First-principles data

According to DFT-PBE, MgZnTe2 [P-4m2] (+2.4% biaxial strain in the (110) plane) has a lattice strain Δd/d0 of the (110) planes of -2.976 %.